First-principles data

We ran r2SCAN meta-GGA on a silver aluminate(10-10) slab (#194) and found that its specific surface energy is 1.04 J/m2.

When FeGa2Al6 (P-62m) is calculated with r2SCAN meta-GGA, the magnetic moment is 0.00 μB/atom.